First-principles data

Calculations on the aqueous cleavage of the Si-N bond of SiH2(NH2)-NHSiH3 (a cluster model of hydrogen-rich nitride or polysilazane) by HF2⁻ (3 further explicit waters, etchant at 1 mol/L, associative path) with ωB97M-V/SMD//B3LYP-D4 (remark: this method missed its lab check) yield a complexation free energy at 25 °C (reactant complex minus separated reactants) of 25.1 kJ mol⁻¹, a ΔG of TS1 for Si-F bond formation at 25 °C with respect to the separate reactants of 36.2 kJ mol⁻¹, a G_rel of the 1st intermediate (adduct, T = 25 °C, referenced to separated reactants) of -36.7 kJ mol⁻¹, a ΔG(separated reactants → transition state 2) for forming the Si–F bond at 25 °C of 5.0 kJ mol⁻¹, a ΔG(IM2) relative to isolated reactants (adduct, T = 25 °C) of -14.9 kJ mol⁻¹ and a ΔG(TS3, H transfer) vs. separated reactants at 25 °C of 1.5 kJ mol⁻¹.
Calculations on the aqueous cleavage of the Si-O bond of Si(CH3)3-OH (a cluster model of a low-k organosilicate) by HF (3 further explicit waters, etchant at 1 mol/L, direct path with no adduct) with LC-ωPBE-D3(BJ)/SMD//B3LYP-D4 (remark: this method missed its lab check) yield a complexation free energy at 25 °C (reactant complex minus separated reactants) of 23.2 kJ mol⁻¹, a Gibbs free energy of the transition state (Si–F formation, Si–O cleavage) relative to the separated reactants at 25 °C of 95.2 kJ mol⁻¹ and a relative Gibbs energy of the post-reaction complex (25 °C, separated reactants as zero) of 5.6 kJ mol⁻¹.
Calculations on the aqueous cleavage of the Si-O bond of Si(CH3)3-OSi(OH)3 (a cluster model of a silylated oxide or low-k film) by two HF (3 further explicit waters, etchant at 1 mol/L, its parts already together, direct path with no adduct) with PBE0-D3(BJ)/SMD//B3LYP-D4 (remark: this method missed its lab check) yield a complexation free energy at 25 °C (reactant complex minus separated reactants) of 25.1 kJ mol⁻¹, a free-energy barrier from the separated reactants at 25 °C for forming Si–F and breaking Si–O with 5 H transfers of 96.7 kJ mol⁻¹ and a relative Gibbs energy of the post-reaction complex (25 °C, separated reactants as zero) of 13.4 kJ mol⁻¹.
With ωB97M-V/SMD//B3LYP-D4, we obtain for the aqueous cleavage of the Si-O bond of Si(OH)3-OH by OH⁻ (associative pathway, 3 additional explicit waters, etchant concentration 1 mol/L) (remark: this method missed its lab check) a complexation free energy at 25 °C (reactant complex minus separated reactants) of -9.1 kJ mol⁻¹, a ΔG of TS1 for Si-O bond formation at 25 °C with respect to the separate reactants of 40.3 kJ mol⁻¹, a ΔG(separated reactants → intermediate adduct) at 25 °C of 11.8 kJ mol⁻¹, a ΔG_TS2 relative to the free reactants (Si-O breaking, T = 25 °C) of 37.3 kJ mol⁻¹ and a relative Gibbs energy of the post-reaction complex (25 °C, separated reactants as zero) of -11.2 kJ mol⁻¹.
Calculations on aqueous-phase Si–C scission by F⁻ in the Si(OH)3-CH2SiH3 cluster model of SiC or SiCO (1 further explicit water, etchant at 1 mol/L, associative path) with r2SCAN-D4/SMD//B3LYP-D4 (remark: this method missed its lab check; with so few waters the separated reactants lie too high, so the etchant seems too reactive) yield a complexation free energy at 25 °C (reactant complex minus separated reactants) of -20.5 kJ mol⁻¹, a ΔG of TS1 for Si-F bond formation at 25 °C with respect to the separate reactants of 8.9 kJ mol⁻¹, a ΔG(separated reactants → intermediate adduct) at 25 °C of -0.5 kJ mol⁻¹, a Gibbs free energy of TS2 (Si–C bond cleavage with H transfer) relative to the separated reactants at 25 °C of 82.6 kJ mol⁻¹ and a relative Gibbs energy of the post-reaction complex (25 °C, separated reactants as zero) of -88.2 kJ mol⁻¹.
With ωB97M-V/SMD//B3LYP-D4, we obtain for the oxidation of the Ge–H bond in GeH3-H by H2O2 in aqueous solution (oxidation by a one-step mechanism, 1 mol dm⁻³ etchant, 3 explicit water molecules added) (remark: this method missed its lab check) a complexation free energy at 25 °C (reactant complex minus separated reactants) of 26.9 kJ mol⁻¹ and a relative Gibbs energy of the post-reaction complex (25 °C, separated reactants as zero) of -341.5 kJ mol⁻¹.
Calculations on the wet-chemical oxidation of the Si-H bond in a Si(SiH3)3-H cluster representing silicon by aqueous ClO⁻ (stepwise oxidative pathway, 1 M etchant, 3 added explicit waters) with PBE0-D3(BJ)/SMD//B3LYP-D4 (remark: this method missed its lab check) yield a complexation free energy at 25 °C (reactant complex minus separated reactants) of 39.4 kJ mol⁻¹, a ΔG of TS1 for Si-O bond formation at 25 °C with respect to the separate reactants of 62.9 kJ mol⁻¹, a ΔG(separated reactants → intermediate adduct) at 25 °C of 53.5 kJ mol⁻¹, a Gibbs energy of the second transition state relative to the separated reactants (H-O forms, Si-H breaks and O-Cl breaks, 25 °C) of 78.4 kJ/mol and a relative Gibbs energy of the post-reaction complex (25 °C, separated reactants as zero) of -351.9 kJ mol⁻¹.
With DLPNO-CCSD(T)/CBS//B3LYP-D4 plus ωB97M-V/SMD solvation, we obtain for Si–C bond cleavage by HF in the low-k organosilicate cluster model Si(CH3)3-CH3 in aqueous solution (adduct-free direct pathway, 1 M etchant, 3 added explicit waters) (remark: this method missed its lab check) a complexation free energy at 25 °C (reactant complex minus separated reactants) of 29.6 kJ mol⁻¹, a ΔG‡ of the first step (H transfer) measured from the separated reactants at 25 °C of 173.4 kJ mol⁻¹, a ΔG of the pre-cleavage intermediate measured from the separated reactants at 25 °C of 157.8 kJ mol⁻¹, a Gibbs energy of the second transition state relative to the separated reactants (Si-F forms and Si-C breaks, 25 °C) of 164.8 kJ/mol and a relative Gibbs energy of the post-reaction complex (25 °C, separated reactants as zero) of -92.8 kJ mol⁻¹.
Calculations on the aqueous cleavage of the Si-Si bond of SiH-Si across the dimer of a nine-atom cage cut from Si(100) and capped with H (a cluster model of silicon) by HF (adduct-free direct pathway, 1 M etchant, 3 added explicit waters) with r2SCAN-D4/SMD//B3LYP-D4 (remark: this method missed its lab check) yield a complexation free energy at 25 °C (reactant complex minus separated reactants) of 27.5 kJ mol⁻¹, a Gibbs free energy of the intermediate (bond cleaved, new group on the central atom) relative to the separated reactants at 25 °C of 86.7 kJ mol⁻¹ and a relative Gibbs energy of the post-reaction complex (25 °C, separated reactants as zero) of -29.5 kJ mol⁻¹.
Calculations on the aqueous cleavage of the Si-N bond of Si(NH2)2-NH in the ring Si(NH2)2NH(SiH2NH)2 (a cluster model of silicon nitride) by water (3 further explicit waters, in pure water, associative path) with LC-ωPBE-D3(BJ)/SMD//B3LYP-D4 (remark: this method missed its lab check) yield a complexation free energy at 25 °C (reactant complex minus separated reactants) of 11.8 kJ mol⁻¹, a ΔG of TS1 for Si-O bond formation at 25 °C with respect to the separate reactants of 75.6 kJ mol⁻¹, a G_rel of the 1st intermediate (adduct, T = 25 °C, referenced to separated reactants) of -0.4 kJ mol⁻¹, a ΔG of TS2 vs. separated reactants (H transfer, 25 °C) of 28.4 kJ mol⁻¹, a ΔG(IM2) relative to isolated reactants (adduct, T = 25 °C) of 27.3 kJ mol⁻¹ and a relative Gibbs energy of the post-reaction complex (25 °C, separated reactants as zero) of -40.7 kJ mol⁻¹.
With ωB97M-V/SMD//B3LYP-D4, we obtain for the aqueous cleavage of the Sn-O bond of Sn(CH3)(OH)2-OSn(OH)2CH3 (a cluster model of a tin-oxo resist) by H2PO4⁻ (microsolvated by 3 extra waters, 1 mol/L etchant, metal binds the entering ligand first) (remark: this method missed its lab check; includes the metal's uptake of water; the metal may hold too few waters; forms with a further bridge, which can be much lower, were left out) a complexation free energy at 25 °C (reactant complex minus separated reactants) of -13.8 kJ mol⁻¹, a relative Gibbs energy of intermediate 1 (bond intact, new group other than H2O on the metal center, 25 °C, separated reactants = 0) of -43.8 kJ mol⁻¹, a relative Gibbs energy ΔG of INT2 (bond uncleaved, incoming non-water group bound to the metal, 25 °C, separated reactants as zero) of -26.0 kJ mol⁻¹, a TS3 free energy vs. free reactants (Sn-O bond rupture, 25 °C) of -5.1 kJ mol⁻¹ and a relative Gibbs energy of the post-reaction complex (25 °C, separated reactants as zero) of -8.7 kJ mol⁻¹.
With ωB97M-V/C-PCM//B3LYP-D4, we obtain for the Si–N bond-breaking step in wet etching of silicon nitride by aqueous HF in the presence of H3O⁺ (SiH-NH at one corner of a Si4(NH)6 cage cluster, H at the others) (with 3 extra water molecules treated explicitly, 1 mol L⁻¹ preassembled etchant, via an associative pathway) (remark: this method missed its lab check) a complexation free energy at 25 °C (reactant complex minus separated reactants) of -24.0 kJ mol⁻¹, a ΔG(separated reactants → intermediate adduct) at 25 °C of -98.1 kJ mol⁻¹ and a relative Gibbs energy of the post-reaction complex (25 °C, separated reactants as zero) of -173.1 kJ mol⁻¹.
Calculations on aqueous-phase scission of the gallium–nitrogen bond in Ga(OH)2(H2O)-NHGa(OH)2(H2O) (a molecular model for GaN) by HF (microsolvated by 3 extra waters, 1 mol/L etchant, metal binds the entering ligand first) with LC-ωPBE-D3(BJ)/SMD//B3LYP-D4 (remark: this method missed its lab check; includes the metal's uptake of water; the metal may hold too few waters; forms with a further bridge, which can be much lower, were left out) yield a complexation free energy at 25 °C (reactant complex minus separated reactants) of -8.7 kJ mol⁻¹, a first transition-state free energy with respect to infinitely separated reactants (gallium–fluorine bond formation and hydrogen transfer, 25 °C) of 13.7 kJ mol⁻¹, a ΔG of the intermediate vs. separated reactants (bond intact, new ligand other than H2O on the metal, 25 °C) of -22.4 kJ mol⁻¹, a ΔG_TS2 relative to the free reactants (Ga-N breaking, T = 25 °C) of 29.8 kJ mol⁻¹ and a relative Gibbs energy of the post-reaction complex (25 °C, separated reactants as zero) of -38.4 kJ mol⁻¹.
With r2SCAN-D4/SMD//B3LYP-D4, we obtain for the oxidation of the Si–H bond in SiF3-H by H2O2 in aqueous solution (stepwise oxidative pathway, 1 M etchant, 3 added explicit waters) (remark: this method missed its lab check) a complexation free energy at 25 °C (reactant complex minus separated reactants) of 28.4 kJ mol⁻¹, a ΔG(separated reactants → intermediate adduct) at 25 °C of 14.3 kJ mol⁻¹, a ΔG(TS2) vs. separated reactants (O–H formation, Si–H and O–O scission, H transfer, 25 °C) of 23.3 kJ mol⁻¹ and a relative Gibbs energy of the post-reaction complex (25 °C, separated reactants as zero) of -440.8 kJ mol⁻¹.
Calculations on the aqueous-phase oxidation of GeH2(OH)-SnH3 (a cluster representing GeSn) at the Ge-Sn bond by the HO2⁻ ion (oxidation by a one-step mechanism, 1 mol dm⁻³ etchant, 3 explicit water molecules added) with LC-ωPBE-D3(BJ)/SMD//B3LYP-D4 (remark: this method missed its lab check) yield a complexation free energy at 25 °C (reactant complex minus separated reactants) of 13.2 kJ mol⁻¹, a Gibbs energy of the transition state relative to the separated reactants (Ge-O forms, Sn-O forms, Ge-Sn breaks, O-O breaks and H transfer, 25 °C) of 92.7 kJ/mol and a relative Gibbs energy of the post-reaction complex (25 °C, separated reactants as zero) of -336.9 kJ mol⁻¹.
Calculations on the aqueous cleavage of the Si-Si bond of Si(AsH2)(SiH3)(OH)-SiH3 (a cluster model of silicon with arsenic) by F⁻ (associative pathway, 3 additional explicit waters, etchant concentration 1 mol/L) with PBE0-D3(BJ)/SMD//B3LYP-D4 (remark: this method missed its lab check) yield a complexation free energy at 25 °C (reactant complex minus separated reactants) of 19.8 kJ mol⁻¹, a ΔG of TS1 for Si-F bond formation at 25 °C with respect to the separate reactants of 47.8 kJ mol⁻¹, a ΔG(separated reactants → intermediate adduct) at 25 °C of 33.5 kJ mol⁻¹, a free energy of the second transition state (Si–Si bond breaking with hydrogen transfer) with respect to the isolated reactants at 25 °C of 76.5 kJ mol⁻¹ and a relative Gibbs energy of the post-reaction complex (25 °C, separated reactants as zero) of -39.5 kJ mol⁻¹.
With ωB97M-V/C-PCM//B3LYP-D4, we obtain for Si-Si cleavage by aqueous HF/HCl in silicon modeled as the Si(SiH3)2(OH)-SiH3 cluster (with 3 extra water molecules treated explicitly, 1 mol L⁻¹ preassembled etchant, via an associative pathway) (remark: this method missed its lab check) a complexation free energy at 25 °C (reactant complex minus separated reactants) of 15.5 kJ mol⁻¹, a first transition-state Gibbs energy referenced to infinitely separated reactants (silicon–fluorine bond formation and 2 hydrogen transfers, 25 °C) of 85.7 kJ mol⁻¹, a ΔG(separated reactants → intermediate adduct) at 25 °C of 78.9 kJ mol⁻¹, a Gibbs free energy of TS2 (Si–Si cleavage with 2 H transfers) relative to the separated reactants at 25 °C of 129.5 kJ mol⁻¹ and a relative Gibbs energy of the post-reaction complex (25 °C, separated reactants as zero) of -89.3 kJ mol⁻¹.
With ωB97M-V/C-PCM//B3LYP-D4, we obtain for the rupture of the Ge–H bond in GeH3-H on reaction with F⁻ in aqueous medium (adduct-free direct pathway, 1 M etchant, 3 added explicit waters) (remark: this method missed its lab check) a complexation free energy at 25 °C (reactant complex minus separated reactants) of 39.7 kJ mol⁻¹, a Gibbs free energy of activation for Ge–F bond formation, Ge–H bond cleavage and H transfer at 25 °C relative to the separated reactants of 165.8 kJ mol⁻¹ and a relative Gibbs energy of the post-reaction complex (25 °C, separated reactants as zero) of 40.3 kJ mol⁻¹.
Calculations on the Si–N bond-breaking reaction of Si(NH2)3-NHSiH3 (a cluster representing silicon nitride) with HF and acetic acid in water (with 3 extra water molecules treated explicitly, 1 mol L⁻¹ preassembled etchant, via an associative pathway) with r2SCAN-D4/SMD//B3LYP-D4 (remark: this method missed its lab check) yield a complexation free energy at 25 °C (reactant complex minus separated reactants) of -19.2 kJ mol⁻¹, a ΔG of TS1 for Si-F bond formation at 25 °C with respect to the separate reactants of -3.8 kJ mol⁻¹, a G_rel of the 1st intermediate (adduct, T = 25 °C, referenced to separated reactants) of -61.9 kJ mol⁻¹, a ΔG of TS2 vs. separated reactants (H transfer, 25 °C) of -47.5 kJ mol⁻¹, a ΔG(IM2) relative to isolated reactants (adduct, T = 25 °C) of -54.0 kJ mol⁻¹ and a TS3 free energy vs. free reactants (Si-N bond rupture, 25 °C) of -30.6 kJ mol⁻¹.
With ωB97M-V/SMD//B3LYP-D4, we obtain for the aqueous cleavage of the Si-O bond of Si(CH3)3-OSi(OH)3 (a cluster model of a silylated oxide or low-k film) by NH3 (adduct-free direct pathway, 1 M etchant, 3 added explicit waters) (remark: this method missed its lab check) a complexation free energy at 25 °C (reactant complex minus separated reactants) of 28.1 kJ mol⁻¹, a Gibbs free energy of the transition state (Si–N formation, Si–O cleavage) relative to the separated reactants at 25 °C of 108.9 kJ mol⁻¹ and a relative Gibbs energy of the post-reaction complex (25 °C, separated reactants as zero) of 81.0 kJ mol⁻¹.
Calculations on the aqueous-phase hydrolysis of the Al-Sb linkage by H3O⁺ in the Al(OH)2(H2O)-SbH2 cluster representing AlSb (hydrolytic pathway, 1 M etchant, 3 added explicit waters) with r2SCAN-D4/SMD//B3LYP-D4 (remark: this method missed its lab check; includes the metal's uptake of water; the metal may hold too few waters) yield a complexation free energy at 25 °C (reactant complex minus separated reactants) of -17.8 kJ mol⁻¹, a Gibbs energy of the first transition state relative to the separated reactants (Al-Sb breaks, 25 °C) of 19.4 kJ/mol, a Gibbs energy of the intermediate relative to the separated reactants (with the bond broken and no new group other than water on the metal, 25 °C) of -5.2 kJ/mol and a relative Gibbs energy of the post-reaction complex (25 °C, separated reactants as zero) of -82.7 kJ mol⁻¹.
Calculations on the aqueous cleavage of the B-O bond of B(OH)2-OSi(OH)3 (a cluster model of borosilicate glass) by water (helped by ethylenediamine) (associative pathway, 3 additional explicit waters, etchant concentration 1 mol/L) with LC-ωPBE-D3(BJ)/SMD//B3LYP-D4 (remark: this method missed its lab check) yield a complexation free energy at 25 °C (reactant complex minus separated reactants) of -4.5 kJ mol⁻¹, a ΔG of TS1 for B-O bond formation at 25 °C with respect to the separate reactants of 34.0 kJ mol⁻¹, a G_rel of the 1st intermediate (adduct, T = 25 °C, referenced to separated reactants) of 26.9 kJ mol⁻¹, a ΔG(IM2) relative to isolated reactants (adduct, T = 25 °C) of -19.5 kJ mol⁻¹, a TS3 free energy vs. free reactants (B-O bond rupture, 25 °C) of 29.2 kJ mol⁻¹ and a relative Gibbs energy of the post-reaction complex (25 °C, separated reactants as zero) of -7.9 kJ mol⁻¹.
Calculations on aqueous-phase germanium–oxygen bond cleavage by HF in germanium modeled as the Ge(GeH3)3–OH cluster (adduct-free direct pathway, 1 M etchant, 3 added explicit waters) with ωB97M-V/SMD//B3LYP-D4 (remark: this method missed its lab check) yield a complexation free energy at 25 °C (reactant complex minus separated reactants) of 13.4 kJ mol⁻¹, a free-energy barrier from the separated reactants at 25 °C for forming Ge–F and breaking Ge–O with 4 H transfers of 74.5 kJ mol⁻¹ and a relative Gibbs energy of the post-reaction complex (25 °C, separated reactants as zero) of 5.9 kJ mol⁻¹.
With ωB97M-V/SMD//B3LYP-D4, we obtain for the aqueous oxidation of the Si-Si bond of Si(OH)3-SiH2OH (a cluster model of silicon) by HO2⁻ (3 further explicit waters, etchant at 1 mol/L, multistep oxidation) (remark: this method missed its lab check) a complexation free energy at 25 °C (reactant complex minus separated reactants) of -14.3 kJ mol⁻¹, a Gibbs free energy change from the isolated reactants to the first intermediate, in which the bond remains intact, at 25 °C of -9.5 kJ mol⁻¹, a Gibbs energy of the second transition state relative to the separated reactants (Si-O forms and Si-O breaks, 25 °C) of 7.1 kJ/mol, a ΔG(IM2) relative to isolated reactants (adduct, T = 25 °C) of -6.1 kJ mol⁻¹, a Gibbs energy of the third transition state relative to the separated reactants (Si-O forms, Si-Si breaks, O-O breaks and H transfer, 25 °C) of 12.0 kJ/mol and a relative Gibbs energy of the post-reaction complex (25 °C, separated reactants as zero) of -601.3 kJ mol⁻¹.
Calculations on the aqueous reaction Si(OH)3-NH2 + F⁻ (Si–N cleavage, SiN_x cluster model) (associative pathway, 4 additional explicit waters, etchant concentration 1 mol/L) with PBE0-D3(BJ)/SMD//B3LYP-D4 (remark: this method missed its lab check) yield a complexation free energy at 25 °C (reactant complex minus separated reactants) of 1.7 kJ mol⁻¹, a ΔG of TS1 for Si-F bond formation at 25 °C with respect to the separate reactants of 43.6 kJ mol⁻¹, a G_rel of the 1st intermediate (adduct, T = 25 °C, referenced to separated reactants) of 27.3 kJ mol⁻¹, a ΔG of TS2 vs. separated reactants (H transfer, 25 °C) of 34.6 kJ mol⁻¹, a ΔG(IM2) relative to isolated reactants (adduct, T = 25 °C) of 14.9 kJ mol⁻¹ and a ΔG(TS3, H transfer) vs. separated reactants at 25 °C of 15.9 kJ mol⁻¹.
With PBE0-D3(BJ)/SMD//B3LYP-D4, we obtain for the aqueous cleavage of the Si-Si bond of SiH3-SiH3 (a cluster model of silicon) by water (adduct-free direct route in pure H₂O, 3 explicit waters in addition to the reactants) (remark: this method missed its lab check) a complexation free energy at 25 °C (reactant complex minus separated reactants) of 17.0 kJ mol⁻¹, a Gibbs energy of the first transition state relative to the separated reactants (Si-O forms, Si-Si breaks and 2 H transfers, 25 °C) of 127.3 kJ/mol, a Gibbs free energy of the intermediate (bond cleaved, new group on the central atom) relative to the separated reactants at 25 °C of 104.8 kJ mol⁻¹ and a relative Gibbs energy of the post-reaction complex (25 °C, separated reactants as zero) of -38.2 kJ mol⁻¹.
With r2SCAN-D4/SMD//B3LYP-D4, we obtain for OH⁻-induced rupture of the Si–C bond of Si(OH)3-CH2SiH3 (a molecular model of SiC or SiCO) in aqueous media (associative pathway, 3 additional explicit waters, etchant concentration 1 mol/L) (remark: this method missed its lab check) a complexation free energy at 25 °C (reactant complex minus separated reactants) of -13.3 kJ mol⁻¹, a ΔG of TS1 for Si-O bond formation at 25 °C with respect to the separate reactants of 40.9 kJ mol⁻¹, a ΔG(separated reactants → intermediate adduct) at 25 °C of 29.2 kJ mol⁻¹, a Gibbs free energy of TS2 (Si–C bond cleavage with H transfer) relative to the separated reactants at 25 °C of 86.8 kJ mol⁻¹ and a relative Gibbs energy of the post-reaction complex (25 °C, separated reactants as zero) of -97.0 kJ mol⁻¹.
With DLPNO-CCSD(T)/CBS//B3LYP-D4 plus ωB97M-V/SMD solvation, we obtain for the aqueous cleavage of the Si-F bond of Si(OSiH3)(OH)2-F (a cluster model of fluorinated SiO2) by acid hydrolysis with H3O⁺ (3 further explicit waters, etchant at 1 mol/L, associative path) (remark: this method missed its lab check; probably too high, as the hydronium must stay beside the bond) a complexation free energy at 25 °C (reactant complex minus separated reactants) of 35.6 kJ mol⁻¹, a ΔG of TS1 for Si-O bond formation at 25 °C with respect to the separate reactants of 71.1 kJ mol⁻¹, a G_rel of the 1st intermediate (adduct, T = 25 °C, referenced to separated reactants) of 67.9 kJ mol⁻¹, a ΔG of TS2 vs. separated reactants (H transfer, 25 °C) of 98.2 kJ mol⁻¹, a ΔG(IM2) relative to isolated reactants (adduct, T = 25 °C) of 94.0 kJ mol⁻¹ and a Gibbs free energy of TS3 (Si-F bond cleavage and H transfer) relative to the separated reactants at 25 °C of 112.6 kJ mol⁻¹.
With ωB97M-V/SMD//B3LYP-D4, we obtain for aqueous Si–N bond cleavage in Si(OH)3-NHSiH3 (Si3N4 cluster model) by H2O with the assistance of H3PO4 (associative pathway, 3 additional explicit waters, etchant concentration 1 mol/L) (remark: this method missed its lab check) a complexation free energy at 25 °C (reactant complex minus separated reactants) of 19.1 kJ mol⁻¹, a ΔG of TS1 for Si-O bond formation at 25 °C with respect to the separate reactants of 40.7 kJ mol⁻¹, a G_rel of the 1st intermediate (adduct, T = 25 °C, referenced to separated reactants) of 28.7 kJ mol⁻¹, a ΔG(IM2) relative to isolated reactants (adduct, T = 25 °C) of 25.1 kJ mol⁻¹, a TS3 free energy vs. free reactants (Si-N bond rupture, 25 °C) of 30.3 kJ mol⁻¹ and a relative Gibbs energy of the post-reaction complex (25 °C, separated reactants as zero) of -18.4 kJ mol⁻¹.
With PBE0-D3(BJ)/SMD//B3LYP-D4, we obtain for aqueous-phase scission of the gallium–phosphorus bond in GaCl2(H2O)-PH2 (a molecular model for GaP) by HCl (route starting with metal binding of the new group, in 1 M pre-associated etchant with 3 extra explicit solvent waters) (remark: this method missed its lab check; includes the metal's uptake of water; the metal may hold too few waters) a complexation free energy at 25 °C (reactant complex minus separated reactants) of 2.9 kJ mol⁻¹, a ΔG‡ of the first step (H transfer) measured from the separated reactants at 25 °C of 22.8 kJ mol⁻¹, a Gibbs energy of the first intermediate relative to the separated reactants (with the bond whole and no new group other than water on the metal, 25 °C) of 3.0 kJ/mol, a ΔG(separated reactants → transition state 2) for forming the Ga–Cl bond at 25 °C of 20.9 kJ mol⁻¹, a relative Gibbs energy ΔG of INT2 (bond uncleaved, incoming non-water group bound to the metal, 25 °C, separated reactants as zero) of -11.8 kJ mol⁻¹ and a relative Gibbs energy of the post-reaction complex (25 °C, separated reactants as zero) of -30.5 kJ mol⁻¹.
With ωB97M-V/C-PCM//B3LYP-D4, we obtain for the aqueous oxidation of the Si-H bond of SiH(SiH3)2-H (a cluster model of silicon) by H2O2 with HCl (3 additional explicit water molecules, 1 M preassociated etchant, single-step oxidation) (remark: this method missed its lab check) a complexation free energy at 25 °C (reactant complex minus separated reactants) of 36.6 kJ mol⁻¹ and a relative Gibbs energy of the post-reaction complex (25 °C, separated reactants as zero) of -394.5 kJ mol⁻¹.
Calculations on the aqueous cleavage of the Ge-H bond of GeH(GeH3)(OH)-H (a cluster model of germanium) by water (3 further explicit waters, in pure water, direct path with no adduct) with r2SCAN-D4/SMD//B3LYP-D4 (remark: this method missed its lab check) yield a complexation free energy at 25 °C (reactant complex minus separated reactants) of 11.7 kJ mol⁻¹, a Gibbs free energy of activation for Ge–O bond formation, Ge–H bond cleavage and 3 H transfers at 25 °C relative to the separated reactants of 137.0 kJ mol⁻¹ and a relative Gibbs energy of the post-reaction complex (25 °C, separated reactants as zero) of -7.4 kJ mol⁻¹.